Computed values

Hf4C3 (R-3m), (10-11) facet, 14.1 Å film by DFT (r2SCAN) -> surface energy 3.41 J/m2
IrRh3 (Pm-3m), (1 1 1) facet, 10.9 Å film by DFT (r2SCAN) -> surface energy 2.34 J/m2
TiPt7 (I4/mmm), (1 0 0) facet, 5.8 Å film by hybrid DFT (HSE06) (remark: doubtful: it includes the strain energy of another functional's geometry) -> surface energy 2.26 J/m2
Zr2NiAsP (P63/mmc), (11-20) facet, 7.6 Å film by BEEF-vdW (remark: doubtful: it includes the strain energy of another functional's geometry) -> surface energy 1.75 J/m2
Ca2YGa6 (P6/mmm), (10-10) surface, 6.3 Å film by DFT (PBEsol) -> surface energy 1.04 J/m2
VAu3 (P63/mmc), (10-10) facet, 9.9 Å film by DFT (PBEsol) (remark: not the ground state) -> surface energy 1.12 J/m2
Al5As3Sb2 (Cm), (010) surface, 4.2 Å film by PBEsol+D3 (remark: doubtful: it includes the strain energy of another functional's geometry) -> surface energy 0.71 J/m2
BaSnO3 (R-3), (11-20) surface, 5.7 Å film by AM05 (remark: doubtful: it includes the strain energy of another functional's geometry) -> surface energy 0.68 J/m2